{"compound": "double perovskite Sr2AlNbO6", "method": "G0W0 from r²SCAN (with r²SCAN's spin-orbit coupling added)", "calculated minimum direct band gap (G0W0+SOC) [eV]": 5.07, "calculated G₀W₀+SOC gap difference Eg(direct) − Eg(fundamental) [eV]": 0.00}
{"compound": "KNa3GeNb2TeO12", "space_group": "R3, #146", "system": "He(i)", "method": "r²SCAN", "E_bind (single He interstitial) [eV]": -0.47, "V(host + one He atom) − V(host) [Å³]": 6.1, "ΔM_tot of the cell on adding one He atom [μB]": 0.00}